Task: estimate the TASK result for PdTeSe4 in C2/m.
Answer: density of states within about 0.2 eV of the Fermi level 0.204 states/eV per atom

Task: estimate the HSE result for K2NaLiZn2O4 in Cm (on the lattice of Rb2NaLiZn2O4).
Answer: computed smallest direct gap 3.052 eV

Task: estimate the r²SCAN result for CsRbK2Au2Bi2 in Pm.
Answer: formation energy -0.52 eV per atom

Q: What does PET-OMat-S (machine-learned potential) give for CuV2O4 in Fd-3m (remark: not the ground state)?
A: The volume is 11.0 Å³ per atom.

Q: What does HSE06+D3 give for C2F4 in P21/c (P = 2 GPa)?
A: The volume is 11.4 Å³ per atom.

Task: estimate the HSE result for Hf2N2Se in P63/mmc (+1.5% (0001) biaxial strain, out-of-plane dimension fixed) (remark: without LO-TO splitting).
Answer: highest zone-center phonon frequency 662 cm⁻¹

Q: What does r²SCAN give for Cs2Pb2Br3Cl3 in Cm?
A: The hole mass (harmonic mean over directions) is 0.753 m_e, the highest zone-centre vibration of the computed cell is 188.3 cm⁻¹ and the energy of mixing from CsPbBr3 and CsPbCl3 in the Cmcm structure is 3.158 meV/atom.

Task: estimate the HSE result for CuSiPS in R3m (same cell size and shape as CuSiAsS).
Answer: computed smallest direct gap 1.347 eV

Q: What does r²SCAN give for SrNa2SiSSe3 in Cm (remark: without LO-TO splitting)?
A: The highest zone-center phonon frequency is 500 cm⁻¹.

Task: estimate the BLYP result for SiGe3N4O2 in P1 (remark: doubtful: it includes the strain energy of another functional's geometry).
Answer: energy of mixing from Si2N2O and Ge2N2O in the Cmc21 structure 3.822 meV/atom

Task: estimate the DFT-LDA result for AgLa2Y in P4/mmm (remark: doubtful).
Answer: mean Fermi velocity 3.092 10⁵ m/s

Q: What does DD-RSH-CAM give for KZrPO5 in C2/c?
A: The computed smallest direct gap is 7.798 eV.

Task: estimate the GGA-PBEsol result for CdZrNi2 in P4/mmm (remark: without LO-TO splitting).
Answer: highest zone-center phonon frequency 219 cm⁻¹

Task: estimate the GGA-PBEsol result for Rb2Cu2SeTe in P-6m2.
Answer: lowest optical phonon at the zone centre (negative if imaginary) 47.94 cm⁻¹

Q: What does r²SCAN give for Zr4AsC2S in P-6m2?
A: The density is 6.435 g/cm³, the mean distance to the nearest neighbour is 2.439 Å, the lattice constant a is 3.453 Å, the lattice constant c is 12.39 Å and the mean distance from the C site to its 6 nearest neighbours is 2.348 Å.

Q: What does r2SCAN+D3(BJ) give for Sc4Ga7Si in Cm?
A: The computed band gap is 0.00 eV.